HfZr3O8 (Pmm2), neutral zirconium vacancy (V(Zr)) (site 1 of 2), 24-atom cell, μi = μi(pure element) / DFT-PBEsol / formation energy: 16.9 eV
M'-yttrium orthotantalate, neutral yttrium-on-tantalum antisite (Y(Ta)), 24-atom cell, μi = μi(pure element) / PET-OMat-S (machine-learned potential) / formation energy: 3.9 eV